Calculated properties

According to ωB97M-V/SMD//B3LYP-D4, the oxidation of the SiGe model compound GeH(SiH<sub>3</sub>)<sub>2</sub>–H at the Ge–H bond with HO<sub>2</sub>⁻ in aqueous solution (single-step oxidation in 1 M etchant, 3 extra water molecules treated explicitly) (remark: this method missed its lab check) has an electronic energy of the pre-reaction complex with respect to the separated reactants of -24.1 kJ mol⁻¹ and an E<sub>elec</sub>(PC) rel. to isolated reactants of -384.4 kJ mol⁻¹. According to ωB97M-V/SMD//B3LYP-D4, Sn–O bond cleavage by HF in the tin silicate cluster model SnF<sub>3</sub>-OSi(OH)<sub>3</sub> in aqueous solution (with 3 extra explicit water molecules and 1 M etchant, route where the new group first attaches to the metal) (remark: this method missed its lab check; includes the metal's uptake of water; the metal may hold too few waters; forms with a further bridge, which can be much lower, were left out) has an electronic energy of the pre-reaction complex with respect to the separated reactants of -175.0 kJ mol⁻¹, a TS1 electronic energy relative to the free reactants (Sn-F bond forms) of -133.9 kJ mol⁻¹, an electronic energy of intermediate I1 (bond retained, non-aqua ligand newly attached to the metal) measured from the separated-reactant limit of -199.1 kJ mol⁻¹, an electronic energy of the second saddle point (H transfer) relative to the separated-reactant asymptote of -185.3 kJ mol⁻¹, an electronic energy ΔE of intermediate 2 measured from the isolated reactants, with the bond retained and a new non-aqua ligand on the metal of -189.0 kJ mol⁻¹ and a third-step (Sn–O bond scission) transition-state electronic energy relative to the reactants at infinite separation of -148.5 kJ mol⁻¹. According to ωB97M-V/SMD//B3LYP-D4, the aqueous SiH<sub>2</sub>F-SiH<sub>3</sub> + H2O reaction assisted by NH<sub>3</sub> (Si–Si cleavage in a cluster model of silicon) (explicit solvation by 3 further H2O, 1 mol dm⁻³ etchant, by an associative mechanism) (remark: this method missed its lab check) has an electronic energy of the pre-reaction complex with respect to the separated reactants of -32.5 kJ mol⁻¹, an electronic energy of TS1 (Si–O bond formation and 2 H transfers) relative to the separated reactants of -13.6 kJ mol⁻¹, an electronic energy of the first intermediate (adduct) relative to the separated reactants of -52.4 kJ mol⁻¹, a ΔE‡_elec (separated reactants → TS2, Si–Si bond rupture) of -19.9 kJ mol⁻¹, an E<sub>elec</sub> rel. to isolated reactants (2nd intermediate, bond broken, new group on centre) of -26.8 kJ mol⁻¹ and a ΔE(TS3, H transfer) relative to isolated reactants of -22.8 kJ mol⁻¹. At the ωB97M-V/SMD//B3LYP-D4 level, the aqueous-phase hydrolysis of the Ga-O linkage by H<sub>3</sub>O⁺ in the Ga(OH)<sub>2</sub>(H<sub>2</sub>O)-OGa(OH)<sub>2</sub>(H<sub>2</sub>O) cluster representing Ga<sub>2</sub>O<sub>3</sub> (3 additional explicit water molecules, 1 M etchant, hydrolysis) (remark: this method missed its lab check; includes the metal's uptake of water; the metal may hold too few waters; forms with a further bridge, which can be much lower, were left out) shows an electronic energy of the pre-reaction complex with respect to the separated reactants of -118.8 kJ mol⁻¹, an electronic energy change from isolated reactants to the transition state for gallium–oxygen bond cleavage of -76.2 kJ mol⁻¹ and an E<sub>elec</sub>(PC) rel. to isolated reactants of -97.8 kJ mol⁻¹. At the ωB97M-V/SMD//B3LYP-D4 level, F⁻ attack on B(OH)<sub>2</sub>–OSi(OH)<sub>3</sub> with B–O bond rupture in water (molecular model of borosilicate glass) (explicit solvation by 6 further H2O, 1 mol dm⁻³ etchant, by an associative mechanism) (remark: this method missed its lab check) shows an electronic energy of the pre-reaction complex with respect to the separated reactants of -73.5 kJ mol⁻¹, a TS1 electronic energy relative to the free reactants (B-F bond forms) of -50.7 kJ mol⁻¹, an electronic energy of INT (adduct) relative to infinitely separated reactants of -86.6 kJ mol⁻¹, an electronic energy of TS2 (B-O bond cleavage) relative to the separated reactants of -22.2 kJ mol⁻¹ and an E<sub>elec</sub>(PC) rel. to isolated reactants of -71.4 kJ mol⁻¹. According to ωB97M-V/SMD//B3LYP-D4, aqueous-phase In–O bond breaking by the HF<sub>2</sub>⁻ anion in indium silicate modeled by the In(OH)<sub>2</sub>(H<sub>2</sub>O)-OSi(OH)<sub>3</sub> cluster (with 3 extra explicit water molecules and 1 M etchant, route where the new group first attaches to the metal) (remark: this method missed its lab check; includes the metal's uptake of water; the metal may hold too few waters; forms with a further bridge, which can be much lower, were left out) has an electronic energy of the pre-reaction complex with respect to the separated reactants of -142.5 kJ mol⁻¹, a TS1 electronic energy relative to the free reactants (In-F bond forms) of -119.4 kJ mol⁻¹, an electronic energy of intermediate I1 (bond retained, non-aqua ligand newly attached to the metal) measured from the separated-reactant limit of -149.3 kJ mol⁻¹, a TS2 electronic energy referenced to the free reactants (In-F bond-forming step) of -125.3 kJ mol⁻¹, an electronic energy ΔE of intermediate 2 measured from the isolated reactants, with the bond retained and a new non-aqua ligand on the metal of -156.2 kJ mol⁻¹ and a ΔE‡ of TS3 for 2 H transfers, measured from the separated reactants of -110.6 kJ mol⁻¹. According to ωB97M-V/SMD//B3LYP-D4, the breaking of the Cd-Te bond in a cluster model of CdTe, Cd(OH)(H<sub>2</sub>O)<sub>2</sub>-TeH, on reaction with HBr in the aqueous phase (via initial addition of the incoming ligand to the metal, 1 M etchant as a preformed complex, 3 added explicit waters) (remark: this method missed its lab check; a structure keeps a stray imaginary mode; includes the metal's uptake of water; the metal may hold too few waters) has an electronic energy of the pre-reaction complex with respect to the separated reactants of -147.7 kJ mol⁻¹, a TS1 electronic energy relative to the free reactants (Cd-Br bond forms) of -139.5 kJ mol⁻¹, an electronic energy, with respect to the isolated reactants, of the intermediate with the bond unbroken and a new group other than H2O bound to the metal centre of -168.4 kJ mol⁻¹, an electronic energy of the second transition state relative to the separated reactants (Cd-O forms and Cd-Te breaks) of -111.2 kJ/mol and an E<sub>elec</sub>(PC) rel. to isolated reactants of -112.4 kJ mol⁻¹. At the ωB97M-V/SMD//B3LYP-D4 level, the aqueous oxidation of the Ge-H bond of Ge(SiH3)(OH)2-H (a cluster model of SiGe) by H2O2 (3 further explicit waters, etchant at 1 mol/L, multistep oxidation) (remark: this method missed its lab check) shows an electronic energy of the pre-reaction complex with respect to the separated reactants of -43.8 kJ mol⁻¹, an electronic energy of TS1 (Ge–O bond formation and 2 H transfers) relative to the separated reactants of 27.2 kJ mol⁻¹, an electronic energy of INT (adduct) relative to infinitely separated reactants of 21.2 kJ mol⁻¹, a second-TS electronic energy referenced to the separated reactants, H-O forms, Ge-H breaks and O-O breaks of 90.6 kJ mol⁻¹ and an E<sub>elec</sub>(PC) rel. to isolated reactants of -430.9 kJ mol⁻¹. According to ωB97M-V/SMD//B3LYP-D4, the Sn-O bond-breaking step in wet etching of SnO<sub>2</sub> (modeled by the Sn(OH)<sub>3</sub>-OSn(OH)<sub>3</sub> cluster) by liquid water (hydrolytic cleavage in neat water with 6 additional explicit waters) (remark: this method missed its lab check; a structure keeps a stray imaginary mode; includes the metal's uptake of water; the metal may hold too few waters; forms with a further bridge, which can be much lower, were left out) has an electronic energy of the pre-reaction complex with respect to the separated reactants of -198.1 kJ mol⁻¹. According to ωB97M-V/SMD//B3LYP-D4, aqueous-phase scission of the silicon–oxygen bond in SiF<sub>3</sub>-OSi(OH)<sub>3</sub> (a molecular model for SiO<sub>2</sub>) by the OH⁻ ion (1 additional explicit water molecule(s), etchant 1 mol/L, associative pathway) (remark: this method missed its lab check; with so few waters the separated reactants lie too high, so the etchant seems too reactive) has an electronic energy of the pre-reaction complex with respect to the separated reactants of -103.3 kJ mol⁻¹, a ΔE<sub>elec</sub> of TS1 (Si–O formation, H transfer) vs. separated reactants of -94.8 kJ mol⁻¹, an electronic energy of the first intermediate (adduct) relative to the separated reactants of -185.0 kJ mol⁻¹, a TS2 electronic energy referenced to the free reactants (Si-O bond-forming step) of -144.1 kJ mol⁻¹, a relative electronic energy of the second intermediate (adduct, separated reactants set to zero) of -152.4 kJ mol⁻¹ and a ΔE‡_elec (separated reactants → TS3, Si–O bond rupture with H transfer) of -92.0 kJ mol⁻¹. At the ωB97M-V/SMD//B3LYP-D4 level, the aqueous cleavage of the Si-O bond of SiF3-OSiH3 (a cluster model of SiO2) by H3PO4 (6 further explicit waters, etchant at 1 mol/L, associative path) (remark: this method missed its lab check) shows an electronic energy of the pre-reaction complex with respect to the separated reactants of -34.5 kJ mol⁻¹, a TS1 electronic energy relative to the free reactants (Si-O bond forms) of -31.5 kJ mol⁻¹, an electronic energy of the first intermediate (adduct) relative to the separated reactants of -65.1 kJ mol⁻¹, a TS2 electronic energy referenced to the free reactants (Si-O bond-forming step) of -45.7 kJ mol⁻¹, a relative electronic energy of the second intermediate (adduct, separated reactants set to zero) of -71.4 kJ mol⁻¹ and a ΔE‡ of TS3 for 3 H transfers, measured from the separated reactants of -44.9 kJ mol⁻¹. According to ωB97M-V/SMD//B3LYP-D4, Ge–Si bond oxidation by aqueous H<sub>2</sub>O<sub>2</sub>/HCl in the GeH<sub>3</sub>-SiH<sub>3</sub> cluster model of SiGe (one-step oxidation mechanism, with 3 additional explicit waters, etchant as a preformed complex at 1 M) (remark: this method missed its lab check) has an electronic energy of the pre-reaction complex with respect to the separated reactants of -18.8 kJ mol⁻¹, an electronic energy of the transition state relative to the separated reactants (Ge-O forms, Si-O forms, Ge-Si breaks, O-O breaks and 2 H transfers) of 88.9 kJ/mol and an E<sub>elec</sub>(PC) rel. to isolated reactants of -461.3 kJ mol⁻¹. According to ωB97M-V/SMD//B3LYP-D4, the reaction Si(OSiH<sub>3</sub>)<sub>2</sub>(OH)-OH + HO<sub>2</sub>⁻ (aq, Si-O cleavage, anion O-O bond kept, SiO<sub>2</sub> cluster model) (explicit solvation by 3 further H2O, 1 mol dm⁻³ etchant, by an associative mechanism) (remark: this method missed its lab check) has an electronic energy of the pre-reaction complex with respect to the separated reactants of -85.5 kJ mol⁻¹, a TS1 electronic energy relative to the free reactants (Si-O bond forms) of -43.2 kJ mol⁻¹, an electronic energy of the first intermediate (adduct) relative to the separated reactants of -75.0 kJ mol⁻¹, an electronic energy of the second saddle point (H transfer) relative to the separated-reactant asymptote of -16.7 kJ mol⁻¹, a relative electronic energy of the second intermediate (adduct, separated reactants set to zero) of -15.6 kJ mol⁻¹ and a third-step (Si–O bond scission) transition-state electronic energy relative to the reactants at infinite separation of -11.9 kJ mol⁻¹. According to ωB97M-V/SMD//B3LYP-D4, the aqueous cleavage of the In-O bond of In(OH)2(H2O)-OSn(OH)3 (a cluster model of an oxide of In, Ga, Zn or Sn, such as IGZO or ITO) by H2O2 (keeping its O-O bond) (with 3 extra explicit water molecules and 1 M etchant, route where the new group first attaches to the metal) (remark: this method missed its lab check; includes the metal's uptake of water; the metal may hold too few waters; forms with a further bridge, which can be much lower, were left out) has an electronic energy of the pre-reaction complex with respect to the separated reactants of -173.5 kJ mol⁻¹, an electronic energy, with respect to the isolated reactants, of the intermediate with the bond unbroken and a new group other than H2O bound to the metal centre of -157.9 kJ mol⁻¹ and an electronic energy of TS2 (In-O bond cleavage) relative to the separated reactants of -116.3 kJ mol⁻¹. According to ωB97M-V/SMD//B3LYP-D4, the aqueous cleavage of the Si-O bond of Si(CH3)2(OH)-OSi(OH)3 (a cluster model of a low-k organosilicate) by H2F3⁻ (3 further explicit waters, etchant at 1 mol/L, associative path) (remark: this method missed its lab check) has an electronic energy of the pre-reaction complex with respect to the separated reactants of -75.2 kJ mol⁻¹, a ΔE<sub>elec</sub> of TS1 (Si–F formation, H transfer) vs. separated reactants of -8.5 kJ mol⁻¹, an electronic energy of INT (adduct) relative to infinitely separated reactants of -18.1 kJ mol⁻¹, an electronic energy of TS2 (Si-O bond cleavage) relative to the separated reactants of -17.4 kJ mol⁻¹ and an E<sub>elec</sub>(PC) rel. to isolated reactants of -79.0 kJ mol⁻¹. At the ωB97M-V/SMD//B3LYP-D4 level, aqueous-phase Si–H bond scission by H2O with NH<sub>3</sub> assistance in the Si model cluster Si(SiH<sub>3</sub>)F<sub>2</sub>-H (explicit solvation by 3 further H2O, 1 mol dm⁻³ etchant, by an associative mechanism) (remark: this method missed its lab check) shows an electronic energy of the pre-reaction complex with respect to the separated reactants of -31.6 kJ mol⁻¹, an electronic energy of TS1 (Si–O bond formation and 2 H transfers) relative to the separated reactants of -26.3 kJ mol⁻¹, an electronic energy of INT (adduct) relative to infinitely separated reactants of -94.3 kJ mol⁻¹, an E<sub>el</sub>(TS2, Si–H breaking and H transfer) − E<sub>el</sub>(separated reactants) of -12.7 kJ mol⁻¹ and an E<sub>elec</sub>(PC) rel. to isolated reactants of -128.5 kJ mol⁻¹.